Simulation summary

CdZnGa4O8 (F-43m), +1.2% uniaxial strain along [110] by PBEsol => density 6.292 g/cc, average nearest-neighbour interatomic distance 2.002 Å, shortest Ga–X distance (X in the first shell) 1.980 Å, maximum first-shell Ga–neighbour separation r_max 2.042 Å, mean lateral strain ε_lat -0.395 %